{"compound": "Zr-Pd-Zn-Al compound Zr2Pd4ZnAl", "space_group": "P-3m1", "method": "r2SCAN", "energy of formation [eV/atom]": -0.77}
{"compound": "AsSbSeTe2", "space_group": "C2/m", "method": "r2SCAN+D3(BJ)", "energy of formation [eV/atom]": -0.11}
{"compound": "barium strontium oxide BaSr2O3", "space_group": "Immm", "method": "HSE06", "energy of formation [eV/atom]": -2.55}
{"compound": "Mg-Zn-Al compound Mg2Zn3Al", "space_group": "R-3m", "method": "AM05", "remark": "doubtful: it includes the strain energy of another functional's geometry", "energy of formation [eV/atom]": -0.08}
{"compound": "Ti4B2PSe", "space_group": "P-6m2", "method": "r2SCAN", "energy of formation [eV/atom]": -0.98}
{"compound": "Ag2TeI6", "space_group": "P-31m", "method": "optB88-vdW", "energy of formation [eV/atom]": -0.58}
{"compound": "sodium indium sulfide NaInS2", "space_group": "I-42d", "method": "SCAN", "remark": "doubtful: it includes the strain energy of another functional's geometry", "energy of formation [eV/atom]": -1.06}
{"compound": "AsSeCl", "space_group": "P21/m", "method": "HSE06+D3(BJ)", "energy of formation [eV/atom]": -0.37}
{"compound": "SnZrSe3Te", "space_group": "P3m1", "method": "vdW-DF3-opt2", "energy of formation [eV/atom]": -0.74}
{"compound": "InYSn2", "space_group": "P4/mmm", "method": "HSE06", "energy of formation [eV/atom]": -0.48}
{"compound": "Zn-Al compound Zn3Al", "space_group": "Cmmm", "method": "AM05", "energy of formation [eV/atom]": -0.02}
{"compound": "Ca2CdSbBi", "space_group": "Cmc21", "method": "PBEsol", "energy of formation [eV/atom]": -0.76}
{"compound": "Y-Ru-Ni compound Y2RuNi3", "space_group": "R-3m", "method": "vdW-DF-C09", "energy of formation [eV/atom]": -0.42}
{"compound": "CoIr2NiSi2", "space_group": "I-4", "method": "r2SCAN", "energy of formation [eV/atom]": -0.39}
{"compound": "yttrium indium oxide Y2InO", "space_group": "R-3m", "method": "PBEsol", "energy of formation [eV/atom]": -1.71}
{"compound": "YAsV2O8", "space_group": "I-4m2", "method": "LDA", "energy of formation [eV/atom]": -2.59}
{"compound": "CoCuAl", "space_group": "P4/nmm", "method": "PBEsol", "energy of formation [eV/atom]": -0.24}
{"compound": "ordered Mg0.5Cd0.5SiSb2", "space_group": "I-4", "method": "PET-OMAD-S (machine-learned potential)", "energy of formation [eV/atom]": 0.03}
{"compound": "Cu-Ni-Al compound CuNi2Al3", "space_group": "P4/mmm", "method": "HSE06", "remark": "doubtful: it includes the strain energy of another functional's geometry", "energy of formation [eV/atom]": -0.58}
{"compound": "Na2HgS2", "space_group": "I4/mmm", "method": "HSE06", "energy of formation [eV/atom]": -0.84}
{"compound": "niobium cobalt nickel silicide Nb2Co3NiSi4", "space_group": "C222", "method": "r2SCAN", "energy of formation [eV/atom]": -0.52}
{"compound": "In3SbP3As", "space_group": "Amm2", "method": "LDA", "remark": "doubtful: it includes the strain energy of another functional's geometry", "energy of formation [eV/atom]": -0.02}
{"compound": "Co2Si", "space_group": "P63/mmc", "method": "PBEsol", "energy of formation [eV/atom]": -0.46, "expt.": "Co2Si (Co2Si type, orthorhombic, Pnma): formation enthalpy -27.6 kcal/mol"}
{"compound": "potassium gold sulfide KAu3S2", "space_group": "P-3m1", "method": "r2SCAN", "energy of formation [eV/atom]": -0.51}